Computed values

## AuIn3 in P4/mmm
PBE results
elastic Debye temperature: 90.80 K